{"compound": "Si₂O₃(OH)₂·2H₂O", "space_group": "P1", "method": "r2SCAN+rVV10", "magnetic moment per atom [Bohr magnetons per atom]": 0.00}
{"compound": "As2 Ba2 Be1", "space_group": "Ibam", "method": "r²SCAN", "magnetic moment per atom [Bohr magnetons per atom]": 0.00}
{"compound": "Pb2Cu2F15", "space_group": "P-1", "method": "GGA-PBE", "magnetic moment per atom [Bohr magnetons per atom]": 0.00}
{"compound": "Al1 F6 Mo1", "space_group": "R3̄", "method": "r²SCAN", "magnetic moment per atom [Bohr magnetons per atom]": 0.38}
{"compound": "Na1 Se1 Te2 Ti2", "space_group": "R3̄m", "method": "r²SCAN", "magnetic moment per atom [Bohr magnetons per atom]": 0.00}
{"compound": "Be2 F7 Sc1", "space_group": "Pa3̄", "method": "PBE0", "magnetic moment per atom [Bohr magnetons per atom]": 0.00}
{"compound": "Mn3 Na1 P4 Ru3", "space_group": "P6̄m2", "method": "GGA-PBE", "magnetic moment per atom [Bohr magnetons per atom]": 0.00}
{"compound": "ordered Na₀.₅Li₀.₅BeAs", "space_group": "P6₃/mmc", "method": "r²SCAN", "magnetic moment per atom [Bohr magnetons per atom]": 0.00}
{"compound": "B1 K3 P2", "space_group": "P4₂/mnm", "method": "r²SCAN", "magnetic moment per atom [Bohr magnetons per atom]": 0.00}
{"compound": "La1 Mg2 Ni1", "space_group": "Cmcm", "method": "GGA-PBE", "magnetic moment per atom [Bohr magnetons per atom]": 0.00}
{"compound": "matlockite-type CaIF", "space_group": "P4/nmm", "method": "vdW-DF-cx", "magnetic moment per atom [Bohr magnetons per atom]": 0.00}
{"compound": "Al3 Cu2 Zr1", "space_group": "P6/mmm", "method": "r²SCAN", "magnetic moment per atom [Bohr magnetons per atom]": 0.00}
{"compound": "Ag2SnSe3", "space_group": "Cmc21", "method": "r2SCAN+rVV10", "magnetic moment per atom [Bohr magnetons per atom]": 0.00}
{"compound": "As2 Co1 Fe1 Na1", "space_group": "Pmmn", "method": "r²SCAN", "magnetic moment per atom [Bohr magnetons per atom]": 0.00}
{"compound": "Co1 O3 Ra1", "space_group": "P6₃/mmc", "method": "r2SCAN+U", "remark": "the magnetic order is undecided", "magnetic moment per atom [Bohr magnetons per atom]": 0.00}
{"compound": "ZnMnWBr7", "space_group": "C2221", "method": "r2SCAN+U+rVV10", "magnetic moment per atom [Bohr magnetons per atom]": 0.00}
{"compound": "L12 MnNi₃", "space_group": "Pm3̄m", "method": "r²SCAN", "magnetic moment per atom [Bohr magnetons per atom]": 1.39, "observed": "saturation moment per atom 1.02 μB (atomically ordered)"}
{"compound": "Cl1 O3 Se1 Sm1", "space_group": "Pnma", "method": "r2SCAN+rVV10", "remark": "4f moments left out", "magnetic moment per atom [Bohr magnetons per atom]": 0.00}
{"compound": "F7 Mn1 Tl1 Zr1", "space_group": "Cmcm", "method": "r2SCAN+U", "remark": "the magnetic order is undecided", "magnetic moment per atom [Bohr magnetons per atom]": 0.50}
{"compound": "Au1 Bi1 La4 O4", "space_group": "Cmmm", "method": "GGA-PBE", "magnetic moment per atom [Bohr magnetons per atom]": 0.00}
{"compound": "K2MnBr6", "space_group": "Fm-3m", "method": "r2SCAN+U", "magnetic moment per atom [Bohr magnetons per atom]": 0.00}
{"compound": "Sc2MgGe2", "space_group": "P4/mbm", "method": "GGA-PBEsol", "magnetic moment per atom [Bohr magnetons per atom]": 0.00}
{"compound": "Fe3 Li2 Mo1 O6", "space_group": "Cm", "method": "r2SCAN+U", "magnetic moment per atom [Bohr magnetons per atom]": 0.00}
{"compound": "Ga2 N3 Zr5", "space_group": "R3̄m", "method": "GGA-PBE", "magnetic moment per atom [Bohr magnetons per atom]": 0.00}
{"compound": "B1 H6 Sc1", "space_group": "P3̄", "method": "GGA-PBE", "magnetic moment per atom [Bohr magnetons per atom]": 0.00}
{"compound": "B6 Ce1 Fe1 Tc1", "space_group": "Imm2", "method": "r²SCAN", "magnetic moment per atom [Bohr magnetons per atom]": 0.00}
{"compound": "Fe1 Ni1 O4 V1", "space_group": "Cm", "method": "r2SCAN+U", "magnetic moment per atom [Bohr magnetons per atom]": 0.43, "observed": "Fe1 Ni1 O4 V1 (spinel, Fd-3m): saturation moment per atom 0.1 μB (0 K)"}
{"compound": "B3 Nb4 Rh3", "space_group": "Pm3̄m", "method": "r²SCAN", "magnetic moment per atom [Bohr magnetons per atom]": 0.00}
{"compound": "BeAl₂O₄ (beryllium aluminate)", "space_group": "P6₃mc", "method": "HSE06", "magnetic moment per atom [Bohr magnetons per atom]": 0.00}
{"compound": "Ca7SiSb2O2", "space_group": "I4/mmm", "method": "r2SCAN+rVV10", "magnetic moment per atom [Bohr magnetons per atom]": 0.00}
{"compound": "Ba1 I4 O12 Pd1", "space_group": "P1", "method": "GGA-PBE", "magnetic moment per atom [Bohr magnetons per atom]": 0.00}
{"compound": "Ba(OH)₂ (barium hydroxide)", "space_group": "I4mm", "method": "r2SCAN+rVV10", "magnetic moment per atom [Bohr magnetons per atom]": 0.00}